Computed values

With PBEsol+DMFT, we obtain for NbMnAs (P-62m, hexagonal) (remark: not the ground state) a highest long-lived on-site d-electron moment in the paramagnetic (PM) phase of 1.625 Bohr magnetons and a max. d-shell μ_inst of 2.449 Bohr magnetons. With PBEsol+DMFT, we obtain for the (100) surface of PtNi4Cu4 (I4/mmm) (3.8 Å film) a highest long-lived on-site d-electron moment in the paramagnetic (PM) phase of 0.649 Bohr magnetons, a max. d-shell μ_inst of 1.025 Bohr magnetons and an effective mass enhancement of 3.798. With PBEsol+DMFT, we obtain for a substitutional Fe impurity at the Co site (Fe_Co) in MnCoSn4 (C2/m, monoclinic) (1 in 4) a highest long-lived on-site d-electron moment in the paramagnetic (PM) phase of 3.489 Bohr magnetons and a max. d-shell μ_inst of 3.631 Bohr magnetons. Calculations on MoZnInF6(11-20) (P312, trigonal) (5.5 Å film) with PBEsol+DMFT yield a highest long-lived on-site d-electron moment in the paramagnetic (PM) phase of 2.858 Bohr magnetons and a max. d-shell μ_inst of 2.952 Bohr magnetons. With PBEsol+DMFT, we obtain for La2Co2Ge2N (C2/m, monoclinic) a highest long-lived on-site d-electron moment in the paramagnetic (PM) phase of 0.328 Bohr magnetons, a max. d-shell μ_inst of 1.500 Bohr magnetons and an effective mass enhancement of 1.386. With PBEsol+DMFT, we obtain for a substitutional Ru impurity at the Ga site (Ru_Ga) in chalcopyrite CuGaTe2 (I-42d, tetragonal) (1 in 10) a highest long-lived on-site d-electron moment in the paramagnetic (PM) phase of 0.649 Bohr magnetons and a max. d-shell μ_inst of 1.530 Bohr magnetons. Calculations on the (10-10) surface of HfV2B6 (P6/mmm) (4.6 Å film) with PBEsol+DMFT yield a highest long-lived on-site d-electron moment in the paramagnetic (PM) phase of 0.301 Bohr magnetons, a max. d-shell μ_inst of 1.833 Bohr magnetons and an effective mass enhancement of 1.251. With PBEsol+DMFT, we obtain for the neutral Cr vacancy (V_Cr) (6-fold site) in Cr3GaC2 (P63/mmc, hexagonal) (48-atom cell) a highest long-lived on-site d-electron moment in the paramagnetic (PM) phase of 0.828 Bohr magnetons and a max. d-shell μ_inst of 2.086 Bohr magnetons.